Simulation summary

ωB97M-V//ωB97X-D3(BJ) gives the gas-phase electron-impact dissociative ionization Pd(PF3) + e⁻ → Pd⁺ + PF3 + 2e⁻ (remark: not checked against measurements) a 0 K thermochemical threshold energy of 9.98 eV.

rev-vdW-DF2 gives Ir(CH3C(O)CC(CH3)O)(CO)2 adsorbed on Ir(111) precovered with 5.0 O per nm² (1.61 nm² cell) (remark: this method missed its lab check on clean surfaces) a formation energy ΔE_f with respect to solid iridium and gaseous CH4, H2O and H2 of 7.50 eV and a shift in adsorption energy vs. the clean surface (positive if weaker) of 0.47 eV.

transition-state theory on r2SCAN+rVV10 gives the reaction O-[C3H9Si]* + Ru(EtCp)2 → O-Ru(EtCp)* + [C3H9Si]EtCp (Ru(EtCp)2 = bis(ethylcyclopentadienyl)ruthenium) at a full inhibitor layer of (dimethylamino)trimethylsilane (bound by SiMe3(NMe2) + H* → SiC3H9* + C2H7N; 3.4 per nm²) on amorphous TiO2 surface bearing 4.1 OH groups per nm² (surface cell area 1.46 nm², p = 10 Pa) (remark: not checked against measurements; a higher saddle may lie on the way; one patch of a glass that a learned potential made; with estimated vibrations) an Arrhenius E_a of the reaction from the adsorbed state at 250 °C of 4.05 eV, a base-10 logarithm of the Arrhenius A factor for reaction from the adsorbed precursor state in s⁻¹ at 250 °C of 12.7, a log10 of the surface reaction rate constant relative to the adsorbed state, k in s⁻¹, T = 250 °C of -26.3, a common logarithm of the rate coefficient for the reverse process (per second) at 250 °C of 4.8 and a log10 of the reactive sticking coefficient at 250 °C of -38.5.

LAK on r2SCAN geometries gives an O atom (bonded to 2 In and 1 Ga; to 2 In and 2 Ga without the defect; 3.12 Å from the defect) at interstitial H (charge -1; as H on metal; nearest metals Ga at 1.7 Å, In at 2.0 Å, In at 2.7 Å, Ga at 3.0 Å and In at 3.6 Å) in In-Ga-O in the amorphous phase (In:Ga at. ratio 1:1) (remark: such values missed their lab check; a learned potential made the glass; usually not the lowest form at this charge) a ¹⁷O quadrupole coupling C_Q (eQV_zz/h) of 4.85 MHz.

r2SCAN+rVV10 gives a rutile-based superlattice of TiO2 and GeO2 layered parallel to the (001) plane (1/3 cation-layer stacking, stress-free) (remark: not checked against measurements) a ΔE relative to 0.25 TiO2 (rutile) + 0.75 GeO2 (rutile) of 76.8 meV per formula unit.

optB88-vdW//rev-vdW-DF2 gives SiCl3CH3 adsorbed on Si-terminated C54-TiSi2(111) (remark: the same calculation in rev-vdW-DF2 missed its lab check on binding energies) a harmonic free energy of adsorption at 10 Pa and 200 °C of 0.71 eV, a harmonic free energy of adsorption at 10 Pa and 300 °C of 0.95 eV and a harmonic free energy of adsorption at 10 Pa and 400 °C of 1.18 eV.

PBEsol predicts that a rutile-based superlattice of TiO2 and GeO2 layered parallel to the (100) plane (5/1 cation-layer period, stress-free, P2/m symmetry, axes of the parent rutile cell) (remark: the same calculation in r2SCAN+rVV10 missed its lab check; undoped rutile TiO2 comes out much too soft) has a soft-mode frequency (E ∥ a) of 143 cm^-1, a wavenumber of the soft transverse optical phonon polarised along b of 143 cm^-1, a soft-mode frequency along the c axis of 61 cm^-1, a relative weight of the soft mode in the phonon part of the permittivity (E ∥ a) of 0.18, a b-axis soft-mode contribution normalized to the b-axis ionic dielectric constant of 0.51 and a Δε_soft/ε_ion along c of 0.56.

rev-vdW-DF2 gives subsurface interstitial H under the Pd(111) surface (1.7 H atoms/nm², most stable site 2.15 to 4.3 Å deep) a perpendicular height of hydrogen measured from the outermost atoms of the clean surface of -3.27 angstrom, a shortest d(H–Pd) of 1.92 angstrom and an atoms-in-molecules (AIM) charge of hydrogen of -0.01 e.

r²SCAN predicts that Cl at the coincidence-site interface formed by joining Mo(110) to Ti(0001) (most stable solute site, one solute atom every 1.05 nm², 15:14 match of surface cells, rotated 0.4°, Ti strained 1.4% and -0.6% in-plane) (remark: an idealized interface, with no sites tried inside the Ti; the partner has distorted; a lower, rearranged form isn't counted) has a r_min(Cl–Ti) measured from the solute of 2.41 angstrom, a r_min(Cl–Mo) measured from the solute of 2.48 angstrom, a Hirshfeld magnetic moment of the chlorine solute of 0.00 Bohr magnetons and a Voronoi volume of the Cl solute of 16.1 Å³.

scalar-relativistic ωB97M-V gives an isolated pair of neutral Mg and Cs atoms (lowest electronic state found, head-on collision, by centre-of-mass energy) (remark: not checked against measurements) a minimum internuclear distance at a collision energy of 1000 eV of 0.541 angstrom and a minimum internuclear distance at a collision energy of 3000 eV of 0.3616 angstrom.

PBE0-D3(BJ)//ωB97X-D3(BJ) gives the gas-phase ion-pair dissociation e⁻ + MnCl(CO) → Mn(CO)⁺ + Cl⁻ + e⁻ (remark: not checked against measurements) a 0 K thermochemical threshold energy of 7.56 eV.

HSE06 gives wurtzite ZnO alloyed with Li and In at 4.17% and 4.17% of the cation sites, respectively (zero external stress, random alloy modelled by one Zn44Li2In2O48 SQS, no domain walls) (remark: not checked against measurements) an elastic constant C11 of 201 GPa, an elastic constant C12 of 113 GPa, an elastic constant C13 of 98 GPa, an elastic constant C33 of 201 GPa and an elastic constant C44 of 42 GPa.